DFT results

formula & system & theory & length of the new Si-O bond in the product [Å] \\
\hline
hydroxylated α-cristobalite SiO2(101) with 4.9 single silanols per nm² & reaction O-SiMe2(NMe2)* + H2O + H2O → O-SiMe2(OH)* + HNMe2 + H2O (co-reactant's ligand exchange; following O-H* + SiMe2(NMe2)2 → O-SiMe2(NMe2)* + HNMe2; the grafted Si is bonded to one O of the surface), 1.63 nm² cell & r2SCAN+rVV10 & 1.66 \\